DFT results

silicon atom jump along Si(0)-Si(III)-O at the interface between Si(001) and SiO2 (model A, entry 1, with Si-Si distance 2.39 Å and Si-O-Si angle 118°)
functional: PET-MAD (a learned potential)
ΔEf referenced to the same atom in the Si crystal: 3.55 eV
reaction energy ΔE for the diffusion step: 0.779 eV